Formula  Symmetry  Case  Functional  Remark  Formation enthalpy [eV/atom]  experimental value
AuHS  Aem2  -  optB88-vdW  doubtful: it includes the strain energy of another functional's geometry  -0.16  -
Ca2Pd3  Cmce, #64  -  HSE06  doubtful: it includes the strain energy of another functional's geometry  -0.78  -
AuBi  P63/mmc  -  r2SCAN  -  -0.02  -
Cd2HgMg2S4Se  Imm2, #44  -  r2SCAN-L  doubtful: it includes the strain energy of another functional's geometry  -0.88  -
Ti12SnPb3  Imm2, #44  -  PBEsol  -  -0.18  -
Sc8C4S2TeSe  Imm2  -  LDA  doubtful: it includes the strain energy of another functional's geometry  -1.29  -
Ba2MgSn2  C2/m, #12  -  r2SCAN  -  -0.71  -
Cs3HSe2O8  C2/m  -  MACE-MPA-0 (machine-learned potential)  -  -1.44  -
Sc2MoMn  P4mm, #99  -  PBEsol  -  0.02  -
IrInO4  I41md, #109  -  PBEsol  -  -1.09  -
V14PdIr  Pm-3m, #221  -  HSE06  -  -0.22  -
B8N3P4As  Pmm2, #25  -  r2SCAN+D4  -  -0.29  -
Ba2Ta5Nb3O12  Fmmm, #69  -  PBEsol  -  -2.55  -
La2SiO5  P21/c, #14  -  MACE-MPA-0+D3(BJ) (machine-learned potential)  -  -3.58  -
Ag2In  Pnma, #62  -  r2SCAN+D4  -  -0.04  -
Ca6PdSb2  P-62m, #189  -  PBEsol  -  -0.74  -
SnPbHgO2Cl2  Cm, #8  -  MACE-MPA-0 (machine-learned potential)  -  -1.10  -
GaP  R-3m, #166  -  PET-MAD-S 1.6 (machine-learned potential)  -  -0.39  GaP (F-43m): formation enthalpy = -101 kJ/mol
NdRh2P2  P4/nmm, #129  -  PBEsol  -  -1.16  -
Zr3MnAl3Si2  P-62m, #189  -  HSE06  doubtful: it includes the strain energy of another functional's geometry  -0.48  -
Li2PbSnS2Se2  P2, #3  -  r2SCAN  -  -0.92  -
Al8N4As3P  Cm, #8  -  r2SCAN  -  -0.81  -
Re2SSeTe2  P-1, #2  2D sheet, 1 monolayer  mBEEF  doubtful: it includes the strain energy of another functional's geometry  -0.26  -
Pd4CuAgSn8  C2/m, #12  -  r2SCAN  doubtful: it includes the strain energy of another functional's geometry  -0.26  -
MoMn2Al  P4/mmm, #123  -  PET-OMat-S (machine-learned potential)  -  -0.17  -
SrMg2Au4Al  R-3m, #166  -  MACE-MPA-0 (machine-learned potential)  -  -0.57  -
In2Al3P2As3  C2, #5  -  TM  doubtful: it includes the strain energy of another functional's geometry  -0.34  -
Ir2RhS8  P-1, #2  -  PET-MAD-S 1.6 (machine-learned potential)  -  -0.49  -
MgFe3O5  Cmcm, #63  -  PBEsol  not the ground state; doubtful  -1.51  -
ordered Cu4Sn0.5Ge0.5  P422, #89  -  HSE06  -  0.14  -
MgHfNi2Bi2  I-42d  -  PET-OMat-S+D3(BJ) (machine-learned potential)  -  -0.33  -
RbGaF3  P-1, #2  -  HSE06  doubtful: it includes the strain energy of another functional's geometry  -2.69  -